Calculated properties

[MACE-MPA-0 (machine-learned potential)] AuCu2Sb [F-43m] (remark: without LO-TO splitting): maximum zone-center phonon frequency (no LO-TO splitting) = 110 cm^-1